Calculated properties

| crystal | symmetry | method | result |
|---|---|---|---|
| Al3CoLa3Si2 | P-62m | GGA-PBEsol | single-crystal elastic constant C33 154.2 GPa; single-crystal elastic constant C44 80.40 GPa; isotropic Poisson ratio (VRH) 0.245; polycrystalline longitudinal elastic wave velocity v_l 5.267 km s⁻¹; transverse sound velocity v_t of the polycrystalline aggregate 3.061 km s⁻¹; Θ_D (elastic) 367.5 K |
| Ni2CaSiAs | I4mm | GGA-PBEsol | single-crystal elastic constant C33 185.5 GPa; single-crystal elastic constant C44 65.25 GPa; isotropic Poisson ratio (VRH) 0.282; polycrystalline longitudinal elastic wave velocity v_l 5.757 km s⁻¹; transverse sound velocity v_t of the polycrystalline aggregate 3.174 km s⁻¹; Θ_D (elastic) 424.2 K |
| Al5AgCo4 | P4/mmm | GGA-PBEsol | single-crystal elastic constant C33 189.4 GPa; single-crystal elastic constant C44 104.7 GPa; isotropic Poisson ratio (VRH) 0.283; polycrystalline longitudinal elastic wave velocity v_l 6.502 km s⁻¹; transverse sound velocity v_t of the polycrystalline aggregate 3.578 km s⁻¹; Θ_D (elastic) 516.0 K |
| WNbSi2C4 | P3m1 | GGA-PBEsol | single-crystal elastic constant C33 467.7 GPa; single-crystal elastic constant C44 13.41 GPa; isotropic Poisson ratio (VRH) 0.387 |